DFT results

At the r²SCAN level, the (010) surface of CdPo (space group Pnnm) shows an IP of 5.24 eV.
According to r²SCAN, the (110) surface of Ge2SiO6 (space group P42/mnm) has an IP of 8.25 eV.
At the r²SCAN+rVV10 level, the (100) facet of tetragonal K5AgO2S (space group P4/mmm) shows an IP of 2.94 eV.
At the r²SCAN+rVV10 level, the (100) surface of Rb3NbTe4 (space group I-43m) shows an IP of 5.15 eV.
According to r²SCAN, the (101) facet of tetragonal Sr2CaSi2O7 (space group P-421m) has an IP of 5.34 eV.
According to r²SCAN, the (001) facet of orthorhombic LiBC7 (space group Pnma) has an IP of 2.42 eV.
According to r²SCAN, the (111) facet of monoclinic Nd2TiVO6 (space group C2/m) (remark: 4f levels left out) has an IP of 3.27 eV.
According to r²SCAN+rVV10, the (100) facet of monoclinic Ag2BiIO6 (space group C2/m) has an IP of 6.18 eV.
At the r²SCAN level, the (010) facet of orthorhombic lithium aluminum telluride (LiAlTe2) (space group Pna21) shows an IP of 6.01 eV.
At the r²SCAN+rVV10 level, the (100) facet of triclinic Al2Zr3P8O24F10 (space group P-1) shows an IP of 8.45 eV.
At the r²SCAN level, the (11-1) surface of Li3MoO4(OH) (space group P-1) shows an IP of 6.87 eV.
At the r²SCAN level, the (001) facet of orthorhombic magnesium orthosilicate (Mg2SiO4) (space group Pmma) shows an IP of 7.95 eV.